Crystal  Space group  Method  Result  measured
intermetallic TiRhCuZn  No. 216  r²SCAN  Zn 3d PDOS per atom integrated over occupied states 10; occupied Zn 3d band center relative to the Fermi level -7.30 eV  -
intermetallic RbEuBi  No. 129  r2SCAN+rVV10  saturation magnetization 0.61 T  -
Ba2EuNbO6 (barium europium niobium oxide)  No. 225  r²SCAN  convex hull distance ΔE_hull 7 meV atom⁻¹; E_coh 6.15 eV per atom; theoretical density 6.57 g cm⁻³  density = 6.75 g/cm³
K4Pa3SnO12  Im-3m  r²SCAN  magnetic moment 0.05 μB/atom  -
FrPbF3  R3c  HSE  calculated lowest direct bandgap 4.47 eV; calculated E_g^SOC 3.42 eV; calculated lowest direct energy gap with spin–orbit effects 3.44 eV  -
In2Zr6ON  No. 139  r²SCAN  orbital-resolved DOS at E_F for Zr 4d (eV⁻¹ per Zr atom) 1.14; orbital-resolved DOS at E_F for In 5s (eV⁻¹ per In atom) 0.042; orbital-resolved DOS at E_F for In 5p (eV⁻¹ per In atom) 0.35; orbital-resolved DOS at E_F for O 2p (eV⁻¹ per O atom) 0.19; orbital-resolved DOS at E_F for N 2p (eV⁻¹ per N atom) 0.12  -
CsTlCoCl4  P21/m  r2SCAN+U+rVV10  formation energy per atom -1.47 eV per atom  -
Ga2BaSiS6  No. 1  r2SCAN+SOC  VB spin splitting 6 meV; conduction band spin-splitting energy 0.00 meV  -
Al2Sn2Se5 (aluminum tin selenide)  No. 12  r2SCAN+rVV10  calculated V(∂E_g^dir/∂V) 2.30 eV; K 27.9 GPa  -
Pd7Bi2Se2 (palladium bismuth selenide)  No. 12  r²SCAN  lightness (L*) 78; a* value 0.00; CIELAB b* 2; colour coordinate C* (CIELAB) 2  -
Ca3BaSi10O6N12  No. 1  r²SCAN  C45 17.8 GPa; C46 -3.7 GPa; C56 -1.0 GPa  -
Sr2NiWO6  I4/m  r2SCAN+U  mean Bader atomic volume of strontium 15.7 Å³; mean Bader atomic volume of nickel 8.5 Å³; mean Bader atomic volume of tungsten 8.3 Å³; mean Bader atomic volume of oxygen 12.5 Å³  -